rev-vdW-DF2//r²SCAN+rVV10 predicts that RuO4 adsorbed on a full inhibitor layer of 1-hexyne (bound by BuCCH → C6H9* + ½ H2; 6.3 per nm²), less one molecule per cell, on clean Ru(0001) (1.57 nm² periodic slab model) (remark: not checked against measurements; it binds more strongly between the inhibitors; the adsorbed precursor is ionized, so this holds only at about one per cell) has a molecular adsorption energy (negative if bound) of -0.70 eV. rev-vdW-DF2//r²SCAN+rVV10 gives the reaction Mo(CO)6 → Mo(CO)5* + CO* at a full inhibitor layer of 1-hexyne (bound by BuCCH → C6H9* + ½ H2; 5.6 per nm²), less one molecule per cell, on bare (100) face of TiN (1.78 nm² periodic slab model) (remark: not checked against measurements) a reaction energy (from the separated reactants to the adsorbed products) of 0.32 eV. rev-vdW-DF2//r²SCAN+rVV10 predicts that the reaction OH* + PhPO3H2 → C6H6O3P* + H2O (PhPO3H2 = phenylphosphonic acid) on model SiOCH: methylated a-SiO2, 2.8 Si-CH3 nm⁻², 1.4 OH nm⁻² (1.45 nm² periodic slab model) (remark: r2SCAN+rVV10 missed its lab check on barriers; a higher saddle may lie on the way; one patch of a glass that a learned potential made; the slab may have a lower form) has an activation barrier (from the adsorbed state) of 0.96 eV and a transition-state energy (relative to the separated reactants) of -0.36 eV. transition-state theory on optB88-vdW//r²SCAN+rVV10 gives the reaction Hf(NMe2)4 → Hf(NMe2)3* + NMe2* (Hf(NMe2)4 = tetrakis(dimethylamido)hafnium) at a full inhibitor layer of butyltrihydroxysilane (bound by Si(nBu)(OH)3 → SiC4H11O3* + ½ H2; 5.4 per nm²), less one molecule per cell, on clean Cu(111) (in-plane cell area 1.48 nm², pressure of the gas 10 Pa) (remark: not checked against measurements; a surface atom is drawn up, over an unknown barrier; from a constrained structure, not a true saddle; the inhibitors move aside, over an unknown barrier; the reference layer relaxed to a lower form; with estimated vibrations) a log10 of the rate constant of the reaction from the adsorbed state in s⁻¹ (250 °C) of -25.4. transition-state theory on rev-vdW-DF2//r²SCAN+rVV10 predicts that HfCl4 adsorbed on a full inhibitor layer of bis(dimethylamino)dimethylsilane (bound by SiMe2(NMe2)2 + H* → SiC4H12N* + C2H7N; 2.0 per nm²) on a-MoO3 with 4.1 OH/nm² (Mo native oxide model) (in-plane cell area 1.46 nm², pressure of the gas 10 Pa) (remark: not checked against measurements; one patch of a glass that a learned potential made; with estimated vibrations) has a log10 of the equilibrium fractional coverage by the intact molecule, ignoring reactions (250 °C) of -5.2. transition-state theory on r²SCAN+rVV10 predicts that the reaction O-H* + MoO2Cl2 → O-MoO2Cl* + HCl at a full inhibitor layer of butylsilane (bound by SiH3(nBu) + H* → SiC4H11* + H2; 2.7 per nm²), less one molecule per cell, on OH-terminated amorphous Al2O3 (7.2 OH nm⁻²) (in-plane cell area 1.11 nm², pressure of the gas 10 Pa) (remark: not checked against measurements; a higher saddle may lie on the way; an unconfirmed saddle; one patch of a glass that a learned potential made; the separated products may be too high; the slab has a lower form; with estimated vibrations) has a log10 of the net rate per site in s⁻¹, ignoring competing reactions (250 °C) of 2.7, a log10 of the net rate per site in s⁻¹, ignoring competing reactions (400 °C) of 1.9 and a log10 of the net rate per site in s⁻¹, ignoring competing reactions (550 °C) of 1.4. r²SCAN+rVV10 predicts that tetrakis(dimethylamido)hafnium adsorbed on a full inhibitor layer of p-toluidine (bound by toluidine + OH* → C7H8N* + H2O; 4.2 per nm²) on OH-terminated amorphous HfO2 (6.7 OH nm⁻²) (1.19 nm² periodic slab model) (remark: one patch of a glass that a learned potential made) has a shortest distance from the molecule's H to an inhibitor's H of 2.16 Å, a height of the precursor's Hf above the undisturbed layer's top heavy atom of 3.1 Å and a net Bader charge of the adsorbed molecule of 0.01 e. transition-state theory on optB88-vdW//r²SCAN+rVV10 gives the reaction Hf(NMe2)4 → C8H23HfN4* + H* (by C-H scission; Hf(NMe2)4 = tetrakis(dimethylamido)hafnium) on clean Rh(111) (in-plane cell area 0.99 nm², pressure of the gas 10 Pa) (remark: r2SCAN+rVV10 missed its lab check on sticking probabilities; assumes that the H is carried off; crowded by its periodic images; its electronic state is in doubt; r2SCAN+rVV10's magnetism here may be an artefact) a log10 of the net rate per site in s⁻¹, ignoring competing reactions (150 °C) of 4.1, a log10 of the net rate per site in s⁻¹, ignoring competing reactions (250 °C) of 4.1, a log10 of the net rate per site in s⁻¹, ignoring competing reactions (350 °C) of 4.0 and a log10 of the net rate per site in s⁻¹, ignoring competing reactions (450 °C) of 4.0. transition-state theory on r²SCAN+rVV10 gives tetrakis(dimethylamido)hafnium adsorbed on a full inhibitor layer of pentanenitrile (bound by BuCN → C5H8N* + ½ H2; 2.7 per nm²), less one molecule per cell, on clean W(110) (in-plane cell area 1.48 nm², pressure of the gas 10 Pa) (remark: not checked against measurements; with estimated vibrations) a log10 of the equilibrium fractional coverage by the intact molecule, ignoring reactions (250 °C) of -5.9. transition-state theory on optB88-vdW//r²SCAN+rVV10 (no better than guessing on published processes) gives the initial uptake of (2,4-dimethylpentadienyl)(ethylcyclopentadienyl)ruthenium with no inhibitor on model W native-oxide surface (amorphous WO3, 4.1 OH sites/nm²) with respect to amorphous SiO2 (4.1 OH sites/nm²) (precursor supplied at 10 Pa) (remark: r2SCAN+rVV10 missed its lab check on sticking probabilities; first steps on ideal surfaces, not a film's selectivity; one patch of a glass that a learned potential made; the limits are for a further step that takes 1 s or no time; the slab has a lower form; this approach missed its lab check on selectivity; uptake on SiO2 is rough) a lower limit of log10 of the uptake rate on oxidised W over that on SiO2 (150 °C) of 0.0 and a upper limit of log10 of the uptake rate on oxidised W over that on SiO2 (150 °C) of 4.2. optB88-vdW//r²SCAN+rVV10 gives the reaction MoO2(acac)* + H2 → MoHO(OH)(acac)* on amorphous Si3N4 with 4.3 NH2 and 4.3 NH per nm², carrying the product of N-H* + MoO2(acac)2 → N-MoO2(acac)* + Hacac (2.33 nm² periodic slab model) (remark: not checked against measurements; its edge-sharing tetrahedra may be unusually reactive; one patch of a glass that a learned potential made; the precursor's own reaction is doubtful; the reference surface relaxed to a lower form; the slab has a lower form) an activation barrier (from the adsorbed state) of 1.53 eV, a transition-state energy (relative to the separated reactants) of 1.45 eV and a reaction energy (from the separated reactants to the adsorbed products) of 0.54 eV. transition-state theory on HSE06-D3(BJ)//r²SCAN+rVV10 gives the reaction Mo(PhEt)* + H2 → MoH(PhEt·H)* on amorphous WO3 with 4.1 OH per nm² (a model of tungsten's native oxide), carrying the product of Mo(PhEt)2 → Mo(PhEt)* + PhEt (in-plane cell area 1.46 nm², pressure of the gas 10 Pa) (remark: not checked against measurements; a higher saddle may lie on the way; a lower path may exist; one patch of a glass that a learned potential made; the precursor's own reaction is doubtful; the product can fall back, so it assumes a further step that takes 1 s; with estimated vibrations) a log10 of the net rate per site in s⁻¹, ignoring competing reactions (150 °C) of -13.5, a log10 of the net rate per site in s⁻¹, ignoring competing reactions (250 °C) of -12.9, a log10 of the net rate per site in s⁻¹, ignoring competing reactions (350 °C) of -12.5 and a log10 of the net rate per site in s⁻¹, ignoring competing reactions (450 °C) of -12.1.